LDA gives a (331)-oriented AcSn3 surface in Pm-3m a γ_surf of 0.78 J/m^2.